r2SCAN gives In2O3 in the Ia-3 structure with 2.08% substitution of O by Se (9.5×10²⁰ cm⁻³) (periodic charge-neutral doping, pristine r2SCAN lattice constants, SOC not included) (remark: not checked against measurements) a calculated mean energy of the Se p level in the gap (above the valence band edge) of 0.54 eV, a calculated bottom of the Se p level in the gap (above the valence band edge) of 0.20 eV, a calculated top of the Se p level in the gap (above the valence band edge) of 0.73 eV, a filling of the Se p level in the gap of 100 % and a share on Se of the Se p level in the gap of 28 %.

HSE06 on r²SCAN+rVV10 geometries predicts that polar orthorhombic (Pca21) HfO2 with Y on 12.5% of the cation sites, Ti on 6.25% of the cation sites and compensating vacancies on 3.12% of the O sites (stress-free, one quasi-random Hf26Y4Ti2O62 cell, uniform polarization reversal with the polar and spacer layers swapping roles) (remark: the polar phase is strongly distorted) has a calculated band gap (at the transition state) of 4.6 eV.

r2SCAN gives a Ga atom (neighbours O at 1.83, 1.84, 1.86 and 1.87 Å; nearest metal In at 3.21 Å) in non-crystalline In–Ga–Zn oxide with [In]:[Ga]:[Zn] = 10:1:1 (undefected host, quenched structure no. 7) (remark: not checked against measurements; a learned potential made the glass) an initial-state Ga 1s binding-energy shift (relative to its element's mean in the defect-free film) of -0.12 eV.

r²SCAN+rVV10//rev-vdW-DF2 predicts that the reaction ZrCpCl3* → Zr(cyclo[CCHCHCHCH])Cl3* + H* on Al-terminated D023-ZrAl3(110) (remark: the same calculation in rev-vdW-DF2 missed its lab check; further bonds break past the saddle) has an activation barrier from the adsorbed reactant of 0.90 eV and an energy of the transition state relative to the gas-phase reactant of -0.82 eV.

rev-vdW-DF2 gives N(CH3)2 transfer from adsorbed Al(N(CH3)2)(Cp) to the Al/Ru-terminated RuAl(110) surface leaving adsorbed Al(Cp) (remark: the saddle has no imaginary mode on a rigid slab; a much lower path may exist) a Al-N distance in the transition state (breaking bond) of 2.37 Å, a net Bader charge on the adsorbate in the transition state of 0.06 e and a zero-point correction to the forward barrier of -0.08 eV.

PBEsol (partly with r²SCAN force constants) + T-matrix gives interstitial Ni (Ni_i) in BN (boron nitride) [F-43m, no. 216] (+2 charge state with 2 unpaired e⁻) (remark: not checked against measurements; the defect's scattering is probably a little low; a charged defect's resonance can depend on the cell's size; leaves out scattering by the defect's spin or reorientation; rough, as a distortion around the defect is nearly unstable) a lowest resonant phonon-scattering frequency (sharp or broad, from the scattering phase shifts) of 4.9 THz.

r²SCAN-D4//ωB97X-D3(BJ) predicts that the gas-phase ion-pair formation e⁻ + AlCl2(iPr-amd) → AlCl(iPr-amd)⁺ + Cl⁻ + e⁻ (iPr-amd: N,N'-diisopropylacetamidinato) (remark: not checked against measurements) has a thermochemical threshold energy at 0 K of 7.22 eV.

r²SCAN on HSE06 geometries predicts that a C dopant on an O site next to a Mg dopant on an Al site (C_O–Mg_Al) in sapphire (alumina) (charge -1, spin 1, about C1 symmetry, nucleus: O with 3 Al at 1.81 to 1.99 Å and 1 Mg at 2.08 Å, 2.65 Å from the atom with the most spin) has a quadrupole coupling eQVzz/h of ¹⁷O of 2.48 MHz and a net spin on the atom (in its Voronoi cell) of 0.059 electrons.

HSE06 gives Zn on In's site next to interstitial F in bixbyite In2O3 [Ia-3] (charge -1, spin 1/2, on the In site with 6 O at a mean 2.18 Å, about C1 symmetry, nucleus: In with 6 O at 2.11 to 2.24 Å, 3.53 Å from the atom with the most spin) a quadrupole coupling eQVzz/h of ¹¹⁵In of 127 MHz, a field-gradient asymmetry η of 0.88, a net spin on the atom (in its Voronoi cell) of -0.001 electrons, a net s spin on the atom (in its PAW sphere) of -0.001 electrons and a net p spin on the atom (in its PAW sphere) of -0.001 electrons.

r²SCAN on r²SCAN+rVV10 geometries predicts that a Cl atom (bonded to Cl, and to Ga of the surface) of intact adsorbed Cl2 on bare GaAs(110) (coverage 0.74 per nm²) (remark: at best metastable, as a reacted form is lower; less sure, as electrons probably drifted into a level that the hole pulls down) has a Bader charge of Cl (with the core hole, counting its charge) of 0.09 e and an adsorbate's gain of Bader electrons with the core hole (which overstates the charge transfer) of 0.66.

r²SCAN+rVV10 predicts that polar o-ZrO2 with 12.5% of the cations replaced by Ti ((001) film, 0% biaxial strain, Zr28Ti4O64 SQS cell, homogeneous polarization switching via Pbcm with O crossing the cation planes) (remark: not checked against measurements) has a switching barrier of 107.1 meV per formula unit, an energy of the reversed state relative to the start, with the dopants left in place of 0.3 meV per formula unit and a spontaneous polarization (half the charge switched along c) of 71.2 μC/cm².

HSE06 predicts that Sr on Hf's site next to Ti on Hf's site in monoclinic HfO2 [P21/c] (charge -1, spin 1/2, about C1 symmetry, nucleus: Hf with 7 O at 2.04 to 2.21 Å, 2.16 Å from the atom with the most spin) (remark: this charge is never the stable one; the isotropic part lacks core polarization) has a principal ¹⁷⁷Hf hyperfine value (smallest in size) of -10.3 MHz, a principal ¹⁷⁷Hf hyperfine value (middle in size) of -10.5 MHz and a principal ¹⁷⁷Hf hyperfine value (largest in size) of -12.1 MHz.

r2SCAN gives Si_Mo in a-Mo2C (site-averaged) (remark: a learned potential made the glass) a Bader charge of Si of 0.05 e, a Bader volume of Si of 13.2 Å³, a magnetic moment of Si of 0 μB and a distance from Si to its nearest atom of 2.20 Å.

LAK on r²SCAN geometries predicts that an O atom (bonded to 1 In and 2 Ga; 3.15 Å from the defect) at an O vacancy holding one H (charge -1; as H on metal; the missing O was bonded to 1 In and 2 Ga; nearest metals Ga at 1.6 Å, Ga at 1.6 Å, In at 2.3 Å, In at 3.4 Å and Ga at 3.6 Å) in amorphous indium gallium oxide with an atomic In:Ga ratio of 1:1 (remark: such values missed their lab check; a learned potential made the glass; metals trap two of the electrons, and in HSE06 such forms are almost never as stable as charge +1) has a quadrupole coupling C_Q of ¹⁷O of 4.61 MHz.

HSE06 predicts that a Hf dopant on a Si site next to a Sn dopant on a Si site (Hf_Si–Sn_Si) in quartz (silica) [P3_221, no. 154] (charge -1, spin 1/2, about C1 symmetry, nucleus: O with 1 Hf at 1.87 Å and 1 Sn at 1.99 Å, 1.99 Å from the atom with the most spin) (remark: a lower, rearranged state exists) has an isotropic ¹⁷O hyperfine coupling a of -12.6 MHz, an axial ¹⁷O hyperfine coupling b (A∥ = a + 2b) of -2.15 MHz, a quadrupole coupling eQVzz/h of ¹⁷O of -2.96 MHz, a field-gradient asymmetry η of 0.07, a net spin on the atom (in its Voronoi cell) of 0.011 electrons and a net s spin on the atom (in its PAW sphere) of 0.001 electrons.

PBEsol gives the band of the bend of BH bonded to B and Si (mixed with the torsion of BH2 bonded to B; wag of BH2 bonded to B; the lower in wavenumber of 2 such; one mode per cell) at the reacting site after the step Si-H* + B2H6 → Si-B2H5* + H2 on (2×1)-reconstructed Si(100) surface with each dimer atom capped by a single H (cell covering 1.2 square nanometres) (remark: the product may have lower forms) a harmonic wavenumber of 824 cm-1.